formula	symmetry	method	result
DyCuCd	No. 189	DFT (r2SCAN)	electrons per atom (filled shells, Dy 5d) 2.5; band centre from the Fermi level (filled shells, Dy 5d) -1.94 eV; electrons per atom (filled shells, Cu 3d) 9.7; band centre from the Fermi level (filled shells, Cu 3d) -3.19 eV; electrons per atom (filled shells, Cd 4d) 9.9; band centre from the Fermi level (filled shells, Cd 4d) -9.00 eV
SrPd2P2	No. 139	DFT (r2SCAN)	electrons per atom (filled shells, Pd 4d) 9.3; band centre from the Fermi level (filled shells, Pd 4d) -3.38 eV; electrons per atom (filled shells, P 3p) 3.8; band centre from the Fermi level (filled shells, P 3p) -4.25 eV
ZrV2Pd9	No. 166	DFT (r2SCAN)	electrons per atom (filled shells, Zr 4d) 2.8; band centre from the Fermi level (filled shells, Zr 4d) -3.37 eV; electrons per atom (filled shells, V 3d) 3.7; band centre from the Fermi level (filled shells, V 3d) -1.80 eV; electrons per atom (filled shells, Pd 4d) 9.3; band centre from the Fermi level (filled shells, Pd 4d) -3.21 eV
Na3Cd2PdO6	No. 12	DFT (r2SCAN)	electrons per atom (filled shells, Cd 4d) 9.9; band centre from the Fermi level (filled shells, Cd 4d) -6.62 eV; electrons per atom (filled shells, Pd 4d) 7.8; band centre from the Fermi level (filled shells, Pd 4d) -3.69 eV; electrons per atom (filled shells, O 2p) 5.1; band centre from the Fermi level (filled shells, O 2p) -2.14 eV
Y2RuPd3Si4	No. 115	DFT (r2SCAN)	electrons per atom (filled shells, Y 4d) 2.1; band centre from the Fermi level (filled shells, Y 4d) -2.77 eV; electrons per atom (filled shells, Ru 4d) 7.5; band centre from the Fermi level (filled shells, Ru 4d) -2.70 eV; electrons per atom (filled shells, Pd 4d) 9.2; band centre from the Fermi level (filled shells, Pd 4d) -4.19 eV
MgAgAu2Zn	No. 11	DFT (r2SCAN)	electrons per atom (filled shells, Ag 4d) 9.9; band centre from the Fermi level (filled shells, Ag 4d) -5.24 eV; electrons per atom (filled shells, Au 5d) 9.8; band centre from the Fermi level (filled shells, Au 5d) -4.92 eV; electrons per atom (filled shells, Zn 3d) 10; band centre from the Fermi level (filled shells, Zn 3d) -7.85 eV
La2SnAs4	No. 115	r²SCAN+rVV10	electrons per atom (filled shells, As 4s) 1.6; band centre from the Fermi level (filled shells, As 4s) -10.69 eV; electrons per atom (filled shells, As 4p) 3.5; band centre from the Fermi level (filled shells, As 4p) -2.76 eV
NiAlON	No. 129	DFT (r2SCAN)	electrons per atom (filled shells, N 2p) 4.4; band centre from the Fermi level (filled shells, N 2p) -6.11 eV